tetradymite-type Sb2SeTe2, antimony-site aluminum (Al_Sb), 1 out of 14; r²SCAN+rVV10; substitution energy -1.04 eV
Hf2PdCu (P4/mmm), Mo substituting for Hf, 1 in 16; r²SCAN+rVV10+SOC (remark: doubtful: it includes the strain energy of another functional's geometry); substitution energy 0.90 eV
cubic Ti7Al (Fm-3m), aluminum-site silicon (Si_Al), 1 out of 4; PET-OMat-S (machine-learned potential); substitution energy -0.66 eV
tetragonal YRuGa5 (P4/mmm), ruthenium-site silver (Ag_Ru), 1 out of 4; MACE-MPA-0 (machine-learned potential); substitution energy 1.40 eV
TiAu4Zn3 (P4/mmm), Cu substituting for Au, 1 in 16; hybrid DFT (HSE06); substitution energy 0.40 eV
rh-In2O3, indium-site lutetium (Lu_In), 1 out of 12; MS1 (remark: doubtful: it includes the strain energy of another functional's geometry); substitution energy -4.85 eV
orthorhombic NbRh (Pmma), niobium-site silver (Ag_Nb) (site 1 of 2), 1 out of 12; hybrid DFT (HSE06); substitution energy 1.22 eV
NiAs-type MgTe, magnesium-site vanadium, 1 out of 36; hybrid DFT (HSE06); substitution energy -0.04 eV
monoclinic Ag2HgSiS2Se2 (C2), selenium-site antimony (Sb_Se), 1 out of 8; DFT (r2SCAN); substitution energy 1.45 eV
rhombohedral Mn5Al8, manganese-site magnesium (Mg_Mn) (next to 6 Al and 6 Mn), 1 out of 10; DFT (PBEsol) (remark: doubtful); substitution energy 1.68 eV
tetragonal YbZn11 (I41/amd), zinc-site cadmium (Cd_Zn) (site 1 of 3), 1 out of 22; MS1 (remark: doubtful: it includes the strain energy of another functional's geometry); substitution energy 0.09 eV
TaPd2 (Immm), V substituting for Pd, 1 in 18; r²SCAN+D3(BJ)-ATM; substitution energy 1.42 eV
tetragonal Ru2Al3 (I4/mmm), ruthenium-site silicon (Si_Ru), 1 out of 10; hybrid DFT (HSE06); substitution energy 2.88 eV
beta′-Mg9Si5, silicon-site indium (In_Si) (site 3 of 3), 1 out of 10; DFT (r2SCAN); substitution energy 0.47 eV
trigonal Sc2ZrN3 (P-3m1), zirconium-site titanium (Ti_Zr), 1 out of 4; hybrid DFT (HSE06); substitution energy 0.39 eV
tetragonal GaGe2Bi (I-42d), germanium-site arsenic (As_Ge), 1 out of 16; MACE-MPA-0 (machine-learned potential); substitution energy -0.29 eV
triclinic K2N2F (P-1), nitrogen-site silicon (Si_N), 1 out of 14; PET-MAD-S 1.6 (machine-learned potential); substitution energy 1.21 eV
WP2 (Cmc21), Sr substituting for W, 1 in 12; hybrid DFT (HSE06); substitution energy 3.76 eV
cubic LaYAuZn (F-43m), gold-site silver (Ag_Au), 1 out of 8; r²SCAN+SOC (remark: doubtful: it includes the strain energy of another functional's geometry); substitution energy 1.14 eV
orthorhombic Ga6PSb5 (Pmm2), gallium-site indium (In_Ga) (site 3 of 4), 1 out of 24; DFT (r2SCAN); substitution energy 0.22 eV
tetragonal La4Ag3Zn (P4/mmm), zinc-site indium (In_Zn), 1 out of 4; r²SCAN+SOC (remark: doubtful: it includes the strain energy of another functional's geometry); substitution energy -0.57 eV
body-centered tetragonal In, bismuth at a substitutional site (Bi_In), 1 out of 32; DFT-LDA (remark: doubtful: it includes the strain energy of another functional's geometry); substitution energy 0.16 eV
monoclinic Ca2GeS4 (P21), sulfur-site arsenic (As_S) (site 3 of 4), 1 out of 16; DFT (r2SCAN); substitution energy 2.39 eV
Zr2Cu2Zn (P4/mbm), In substituting for Zn, 1 in 6; r²SCAN+SOC (remark: doubtful: it includes the strain energy of another functional's geometry); substitution energy -0.70 eV
tetragonal TiCo2Al2 (I4/mmm), aluminum-site tin (Sn_Al), 1 out of 10; MS1 (remark: doubtful: it includes the strain energy of another functional's geometry); substitution energy 0.51 eV
MgCN2 (R-3m), Co substituting for Mg, 1 in 16; DFT (PBEsol) (remark: doubtful: two programs disagree under PBEsol); substitution energy 4.20 eV
tetragonal Hf2Au2In (P42/mnm), indium-site lead (Pb_In), 1 out of 8; hybrid DFT (HSE06) (remark: doubtful: it includes the strain energy of another functional's geometry); substitution energy 0.87 eV
TaIr3 (R-3m), Nb substituting for Ta (site 1 of 2), 1 in 12; DFT (r2SCAN); substitution energy 0.25 eV
hexagonal Zr4C2SbAs (P-6m2), arsenic-site zinc (Zn_As), 1 out of 4; DFT (PBEsol); substitution energy 2.22 eV
orthorhombic ordered Hf0.5Zr1.5N (Cmmm), hafnium-site molybdenum (Mo_Hf), 1 out of 4; optB88-vdW (remark: doubtful: it includes the strain energy of another functional's geometry); substitution energy 1.42 eV
tetragonal HfGeO4 (I41/a), oxygen-site hydrogen (H_O), 1 out of 16; DFT (r2SCAN); substitution energy 5.48 eV
triclinic Ta2NbMo2S10 (P1), sulfur-site antimony (Sb_S) (site 5 of 10), 1 out of 20; rev-vdW-DF2 (remark: doubtful: it includes the strain energy of another functional's geometry); substitution energy 2.50 eV